DFT results

formula  space group  system  theory  hole mass (harmonic mean over directions) [m_e]
hexagonal zirconium diselenide (ZrSe2)  P63mc, hexagonal  sheet, 2L  r2SCAN+rVV10  0.202
monoclinic InGaAl2O6 (indium gallium aluminum oxide)  C2/c, monoclinic  -  r2SCAN+D3(BJ)-ATM  1.193